Computed values

[PET-MAD-S 1.6 (machine-learned potential)] ordered Ge0.9Sn0.1 [R3m]: lowest Γ-point phonon frequency excluding acoustic modes (imaginary reported as negative) = 36.90 1/cm
[PBEsol] BaGa5 [P6/mmm]: lowest Γ-point phonon frequency excluding acoustic modes (imaginary reported as negative) = 60.53 1/cm
[rigid-ion Morse (force field)] dimagnesium silicate [Fd-3m]: lowest Γ-point phonon frequency excluding acoustic modes (imaginary reported as negative) = 226.2 1/cm
[PET-MAD-S 1.6+D3(BJ) (machine-learned potential)] Al3AsSb2 [P3m1], [0001], [1-100] shear strain component = +1.5%: lowest Γ-point phonon frequency excluding acoustic modes (imaginary reported as negative) = 46.86 1/cm
[PET-OMAD-S (machine-learned potential)] Na3PS2Se2 [Fmm2]: lowest Γ-point phonon frequency excluding acoustic modes (imaginary reported as negative) = 71.33 1/cm
[LDA] NbBi [I4_1md], -0.8% isotropic strain within the (001) plane: lowest Γ-point phonon frequency excluding acoustic modes (imaginary reported as negative) = 88.19 1/cm
[PET-OMAD-S (machine-learned potential)] ordered HfGe0.5Si0.5Te4 [Pmmm]: lowest Γ-point phonon frequency excluding acoustic modes (imaginary reported as negative) = -56.17 1/cm
[PET-OMat-S (machine-learned potential)] ZnCd2S2Se [P3m1]: lowest Γ-point phonon frequency excluding acoustic modes (imaginary reported as negative) = 37.91 1/cm
[LDA] PtNiSi [F-43m]: lowest Γ-point phonon frequency excluding acoustic modes (imaginary reported as negative) = 201.7 1/cm
[PET-MAD-S 1.6 (machine-learned potential)] ordered ZnBr1.5I0.5 [P-6m2]: lowest Γ-point phonon frequency excluding acoustic modes (imaginary reported as negative) = -33.73 1/cm
[PBEsol] Au2AgSn3 [P-3m1]: lowest Γ-point phonon frequency excluding acoustic modes (imaginary reported as negative) = 28.59 1/cm
[PBE] ordered Ga0.4Al0.6P [I-4m2]: lowest Γ-point phonon frequency excluding acoustic modes (imaginary reported as negative) = 87.36 1/cm, mean electronic dielectric constant ε_∞ = 9.072, long-wavelength index of refraction (isotropic average) = 3.012
[SevenNet-l3i5 (machine-learned potential)] RuIrGeSi [P4mm], -1% isotropic strain within the (001) plane: lowest Γ-point phonon frequency excluding acoustic modes (imaginary reported as negative) = -44.34 1/cm
[PBEsol] Al3As2Sb [P3m1], -0.5% biaxial strain in the (0001) plane: lowest Γ-point phonon frequency excluding acoustic modes (imaginary reported as negative) = 35.11 1/cm
[PBE+D3(BJ)] ordered In0.25Ga0.75Te0.5Se0.5 [P3m1]: lowest Γ-point phonon frequency excluding acoustic modes (imaginary reported as negative) = 20.04 1/cm
[PET-MAD-S 1.6 (machine-learned potential)] AgY2Zn8In [Pmmm]: lowest Γ-point phonon frequency excluding acoustic modes (imaginary reported as negative) = 55.20 1/cm
[PET-OMat-S (machine-learned potential)] GeSb2SeTe3 [Imm2]: lowest Γ-point phonon frequency excluding acoustic modes (imaginary reported as negative) = -99.82 1/cm
[PBEsol] ThAl2 [P6/mmm], under uniaxial strain of +2.4% in the [0001] direction, other dimensions fixed: lowest Γ-point phonon frequency excluding acoustic modes (imaginary reported as negative) = 136.8 1/cm
[PET-OMat-S (machine-learned potential)] In4AsSb3 [P-43m], on the lattice of Ga4AsSb3: lowest Γ-point phonon frequency excluding acoustic modes (imaginary reported as negative) = -44.32 1/cm
[MACE-MPA-0 (machine-learned potential)] Sr6SnGeO2 [Imm2]: lowest Γ-point phonon frequency excluding acoustic modes (imaginary reported as negative) = 18.82 1/cm
[MACE-MPA-0 (machine-learned potential)] CoNiSn4 [P4/nmm]: lowest Γ-point phonon frequency excluding acoustic modes (imaginary reported as negative) = 44.81 1/cm
[MACE-MPA-0 (machine-learned potential)] TiCrO3 [R-3]: lowest Γ-point phonon frequency excluding acoustic modes (imaginary reported as negative) = -112.5 1/cm
[PET-OMat-S (machine-learned potential)] TaAg [Cmmm], same cell size and shape as WAg: lowest Γ-point phonon frequency excluding acoustic modes (imaginary reported as negative) = -44.18 1/cm
[MACE-MPA-0 (machine-learned potential)] KMgYH6 [P3m1]: lowest Γ-point phonon frequency excluding acoustic modes (imaginary reported as negative) = -700.0 1/cm
[MACE-MPA-0+D3(BJ) (machine-learned potential)] Li8SnO6 [P63cm]: lowest Γ-point phonon frequency excluding acoustic modes (imaginary reported as negative) = 94.91 1/cm
[PET-MAD-S 1.6 (machine-learned potential)] InBPSb [P3m1]: lowest Γ-point phonon frequency excluding acoustic modes (imaginary reported as negative) = 67.57 1/cm
[LDA] MgHg2S3 [P3m1]: lowest Γ-point phonon frequency excluding acoustic modes (imaginary reported as negative) = 23.09 1/cm
[MACE-MPA-0 (machine-learned potential)] B4Al2Sb2PN3 [Pm]: lowest Γ-point phonon frequency excluding acoustic modes (imaginary reported as negative) = 49.67 1/cm
[PET-OMat-S (machine-learned potential)] Nb3V2CN4 [R-3m]: lowest Γ-point phonon frequency excluding acoustic modes (imaginary reported as negative) = 81.17 1/cm
[PBEsol] Heusler MnCo2Si: lowest Γ-point phonon frequency excluding acoustic modes (imaginary reported as negative) = 264.6 1/cm
[PBE] MoNb [P4/mmm], same cell size and shape as MoNi: lowest Γ-point phonon frequency excluding acoustic modes (imaginary reported as negative) = 186.3 1/cm
[PBEsol] Cd4TeSe3 [P-43m]: lowest Γ-point phonon frequency excluding acoustic modes (imaginary reported as negative) = 35.94 1/cm